Calculated properties

TS3, aqueous Br<sub>2</sub> oxidation of Al-N in Al(OH)<sub>2</sub>(H<sub>2</sub>O)-NH<sub>2</sub> (AlN cluster model), 3 further explicit waters, etchant at 1 mol/L, multistep oxidation; at this point: Al-N breaks; B3LYP-D4/C-PCM (remark: a structure keeps a stray imaginary mode); Al–N distance to the leaving group 3.113 angstrom; imaginary-mode frequency ν<sub>i</sub> (magnitude) 93 cm^-1